DFT results

a free-standing (011) film of 4 cation layers cut from polar orthorhombic (Pca21) Hf0.5Zr0.5O2, polar axis c, Hf and Zr in alternate planes, with 1 × (F⁻ added on the positive face and O replaced by F on the negative face) per 37 Å² cell by r²SCAN+rVV10 (remark: not checked against measurements) → ⟨M–F⟩ bond length of 2-coordinated F at the negative polar (P⁻) termination 2.20 Å, mean Bader charge on F atoms coordinated to 2 cations on the negatively poled surface -0.79 e, ⟨M–O⟩ bond length of 2-coordinated O at the negative polar (P⁻) termination 2.01 Å, mean Bader charge on O atoms coordinated to 2 cations on the negatively poled surface -1.26 e, ⟨M–O⟩ bond length of 3-coordinated O at the negative polar (P⁻) termination 2.11 Å, mean Bader charge on O atoms coordinated to 3 cations on the negatively poled surface -1.31 e